Calculations on MoOCl4 [P-1, no. 2] with RPBE//rev-vdW-DF2 (remark: not checked against measurements; has imaginary modes) yield a formation energy (from solid Mo and O₂ gas and Cl₂ gas) of -1.02 eV/atom.

With rev-vdW-DF2, we obtain for the decomposition of adsorbed SiH2N(C(CH3)(NCH3))(CH3) to adsorbed N,N'-dimethylacetamidinate and adsorbed SiH2 over Cu(111) (Me-amd: N,N'-dimethylacetamidinate) (remark: not checked against measurements) a reaction energy (each species adsorbed separately) of 0.59 eV.

With transition-state theory on rev-vdW-DF2//r²SCAN+rVV10, we obtain for bis(ethylbenzene)molybdenum adsorbed on a full inhibitor layer of acetylacetone (enol) (bound by Hacac + OH* → C5H7O2* + H2O; 3.6 per nm²), less one molecule per cell, on a-Al2O3 with an OH site density of 7.2 sites/nm² (slab cell with a surface area of 1.11 nm²) (remark: not checked against measurements; crowded by its periodic images; one patch of a glass that a learned potential made; the slab has a lower form; with estimated vibrations) a log10 of the rate constant of molecular desorption in s⁻¹ (150 °C) of 12.1.

With PBE0-D3(BJ)//ωB97X-D3(BJ), we obtain for the gas-phase ligand exchange Ir(EtCp)(chd) + Al(CH3)3 → Ir(CH3)(chd) + Al(EtCp)(CH3)2 (chd: 1,3-cyclohexadiene) (remark: not checked against measurements) a reaction enthalpy at 298 K of 176.6 kJ/mol.

Calculations on HNO3(g) dissociating to NO2(g) and OH(g) (parent molecule: nitric acid) with PBE0-D3(BJ)//ωB97X-D3(BJ) (remark: not checked against measurements) yield a bond dissociation energy at 0 K of 2.07 eV.

With r²SCAN+rVV10, we obtain for the reaction Si-C + H2O → Si-OH + H-C of one molecule with one Si-C bond in hydrogenated amorphous silicon carbonitride (SiCN:H) with 21% H (modelled as Si46N32C26H28) (at one 1.92 Å bond picked as typical, with the attacked Si bonded to 1 H, 1 N and 2 C, and the leaving C to 4 Si at angles of 97°, 111° and 119° to the bond, in the product) (remark: the glass is a bond-switching model) a distance from the attacked Si to the leaving C of 3.13 Å, a distance from the attacked Si to the molecule's O of 1.60 Å, a distance from the molecule's O to the transferred H of 2.66 Å and a distance from the leaving C to the transferred H of 1.09 Å.

Calculations on the transformation of H2O2 plus GeH(OH)2(SiH3) into H2O plus GeH(OH)2(OSiH3) under aqueous conditions (undissociated solutes at 1 mol L⁻¹ in pure water, no explicit solvent molecules) with PBE0-D3(BJ)/SMD//B3LYP-D4 (remark: checked against only a few measurements) yield a Gibbs energy of reaction at 25 °C of -434.6 kJ/mol.

With HSE06 ΔSCF, we obtain for a Si atom (bonded to 3 Si at 2.38 to 2.40 Å; 3.7 Å from the defect's centre; 3.2 Å into the Si from the interface) at a Si vacancy (charge -2; 0.6 Å into the Si from the interface) in a stack of Si(001)–Si4O5N2 interface (remark: atoms' shifts narrowly missed their lab check; one small model of the interface; atoms move off their sites; the frozen core made Si's shifts 12% too large in test molecules; not converged with the cell's size) a core-level Si 2p binding-energy shift (relative to the mean line inside the Si without the defect) of -1.15 eV.

Calculations on ZrIrSn [P-62c, no. 190] (r2SCAN-relaxed structure) with LAK + Boltzmann transport with a constant mean free path (remark: not checked against measurements) yield a transverse orbital magnetoresistance Δρ/ρ (averaged over three axes, with field times mean free path at 100 T nm) of 1.3 %, a transverse orbital magnetoresistance Δρ/ρ (averaged over three axes, with field times mean free path at 1000 T nm) of 55 %, a longitudinal orbital magnetoresistance Δρ/ρ (averaged over three axes, with field times mean free path at 100 T nm) of 0.50 % and a longitudinal orbital magnetoresistance Δρ/ρ (averaged over three axes, with field times mean free path at 1000 T nm) of 16 %.

With HSE06-D3(BJ) on r²SCAN+rVV10 geometries, we obtain for one H2O molecule on free-standing graphene with a divacancy whose 4 rim atoms are replaced by O (remark: r2SCAN+rVV10 missed its lab check on the few such cases measured; partly strain, at r2SCAN+rVV10's lattice constant) an energy relative to the free gas (at the transition state for passing through) of 4.27 eV and a barrier to pass through the sheet from its physisorption well of 4.48 eV.

With DFT-HSE06, we obtain for a near-interface Si dangling bond backed by three N, Si3N4 on the polar faces of Al0.25Ga0.75N (5.1 Å into the amorphous Si3N4 from interface 2, the N face, (000-1), of Al0.25Ga0.75N against Si3N4, total charge 0, reaction: Si• + HF → Si-F + H) (remark: one path at one site in one model; the start was held apart, and is no minimum; a higher saddle may be missing; more than one step, with one saddle converged; the path dips below its start; not checked against measurements) a forward barrier of 0.34 eV.

With LAK on r²SCAN geometries, we obtain for an O atom (bonded to 1 Ga and 2 Zn; to 1 In, 1 Ga and 2 Zn without the defect; 2.91 Å from the defect) at interstitial H (charge -1; as H on metal; nearest metals Zn at 1.6 Å, Zn at 1.6 Å, In at 2.7 Å, Zn at 3.1 Å and Zn at 3.2 Å) in amorphous In-Ga-Zn oxide (In:Ga:Zn = 1:3:6) (remark: such values missed their lab check; a learned potential made the glass; usually not the lowest form at this charge; includes a lasting rearrangement of the glass) a quadrupole coupling C_Q of ¹⁷O of 3.42 MHz.

Calculations on Ru on the Mo site at the (112)[1-10] symmetric tilt grain boundary in C11b MoSi2 (1 solute atom per 0.82 nm²) with DFT-PBEsol (remark: not checked against measurements) yield a segregation energy from a substitutional site in bulk MoSi2 (negative if bound) (most stable site) of -0.39 eV.

Calculations on an O atom (bonded to 3 In and 1 Zn; 3.31 Å from the defect) at interstitial H (charge +1; as a hydroxyl; nearest metals Ga at 2.3 Å, Ga at 2.4 Å, In at 2.6 Å, Ga at 3.0 Å and Ga at 3.0 Å) in InGaZnO4 quenched into the amorphous state at 3 K ps⁻¹ with DFT-r2SCAN (remark: not checked against measurements; a learned potential made the glass; without the cell's charged background, about 0.2 eV higher per unit of positive charge; with the core hole its sign may differ) yield an initial-state O 1s binding-energy shift (relative to its element's mean in the defect-free film) of 0.28 eV and an initial-state O 1s binding-energy shift (relative to the same atom without the defect) of 0.12 eV.

Calculations on an inhibitor layer of CF3C2H4SH (bound by CF3C2H4SH → C3H4SF3* + ½ H2) on clean (110) surface of tungsten (slab cell with a surface area of 1.48 nm²) with RPBE//r²SCAN+rVV10 (remark: r2SCAN+rVV10 missed its lab check on layers' densities and losses; its electronic state is in doubt) yield a saturation coverage (until sites run out or further molecules gain over 2.0 eV less than the first) of 4.7 molecules per nm².

Calculations on Mo(CO)6 adsorbed on AlN(0001), with NH2 on three in four of the top Al atoms and NH3 on the rest (1.00 nm² cell) with ωB97M-V//r²SCAN+rVV10 (remark: not checked against measurements; the polar slab has an unscreened field) yield a molecular adsorption energy (negative if bound) of -0.51 eV.

With r²SCAN-D4//ωB97X-D3(BJ), we obtain for the formation of the SnBr⁺/O⁻ ion pair in electron collisions with free SnOBr molecules (remark: not checked against measurements) a thermochemical threshold energy at 0 K of 9.24 eV.

Calculations on the Si-terminated fluorite CoSi2(111) / C11b MoSi2(110) junction (bottom-up layer order, 4:3 surface-cell ratio, up to 2.2% applied strain, close-packed rows parallel) with RPBE (remark: the same calculation in r2SCAN missed its lab check; an idealized interface; a lower structure may exist) yield a work of adhesion (between the lower CoSi2 and the upper MoSi2) of 1.99 J/m².

Calculations on the dissociative attachment of a free electron to SFCl (gas phase, products SF⁻ and Cl) with B2GP-PLYP-D3(BJ)//ωB97X-D3(BJ) (remark: not checked against measurements) yield a thermochemical threshold energy at 0 K of 0.51 eV.

With CCSD(T)//ωB97X-D3(BJ), we obtain for the gas-phase dissociation P(vinyl)2 → P(vinyl) + C2H3 (remark: not checked against measurements) a bond dissociation energy at 0 K of 3.12 eV.

With scalar-relativistic LDA, we obtain for a free pair of neutral hydrogen and indium atoms (lowest-lying state found, measured from the free-atom dissociation limit) (remark: not checked against measurements) an interaction energy (0.05 Å apart) of 9181.1 eV, an interaction energy (0.07 Å apart) of 5733.0 eV, an interaction energy (0.1 Å apart) of 3332.6 eV, an interaction energy (0.125 Å apart) of 2302.6 eV, an interaction energy (0.15 Å apart) of 1675.0 eV and an interaction energy (0.2 Å apart) of 993.0 eV.

With PBE0-D3(BJ), we obtain for gaseous BCl2(iPr-amd) (iPr-amd: N,N'-diisopropylacetamidinato) a B-Cl distance (centre to ligand) of 1.826 Å, a shortest B-N distance (centre to ligand) of 1.570 Å, a longest B-N distance (centre to ligand) of 1.573 Å, an intrinsic atomic orbital charge on the central B of 0.23 e and a Bader charge on the central B of 2.13 e.

Calculations on a surface Si atom (bonded to 4 Ni and Si, and to F of the adsorbate; 0.1 Å above the adsorbate-free surface's top heavy atom) beside reacted HF (split into F (on Si) and H (on Si)) on pristine NiSi(010) in the Pnma setting with b as the smallest lattice parameter (surface coverage 0.89 nm⁻²) with r²SCAN+rVV10 (remark: the thin slab distorts; the surface is metastable, as it has a lower form; other products may be lower) yield a shortest bond length Si-Ni of 2.26 Å, a longest bond length Si-Ni of 2.43 Å, a bond length Si-Si of 2.49 Å and a bond length Si-F (to the adsorbate) of 1.61 Å.

With ωB97X-D3(BJ), we obtain for gaseous SOCl⁺ (singlet, cation of: chlorooxosulfur) a S-O distance of 1.411 Å, a S-Cl distance of 1.916 Å and a Cl-S-O angle of 113 degrees.